Simulation summary

Compound	System	Theory	Remark	C_Q(¹⁷O) [MHz]
am-InGaZnO4	O atom (bonded to 1 In and 2 Ga; 3.42 Å from the defect) at an O vacancy (charge +2; the missing O was bonded to 1 In, 2 Ga and 1 Zn; nearest metals Ga at 2.2 Å, Ga at 2.2 Å, In at 2.3 Å, Zn at 2.7 Å and In at 3.3 Å)	LAK on r2SCAN geometries	such values missed their lab check; a learned potential made the glass	5.65